DFT results

Q: What does r2SCAN+rVV10 give for a Si atom (in Cl3Si; bonded to 3 Cl, and to S of the surface) of reacted SiCl4 (split into Cl3Si (on S and Zn) and Cl (on Zn)) on bare zinc-blende ZnS(110) (coverage 0.82 per nm²) (remark: other products may be lower)?
A: The minimum Si–Cl bond length is 2.03 angstrom, the largest bonded Si–Cl distance is 2.15 angstrom, the Si–S bond length to the surface is 2.03 angstrom and the vertical distance above the highest heavy atom of the adsorbate-free surface is 2.8 angstrom.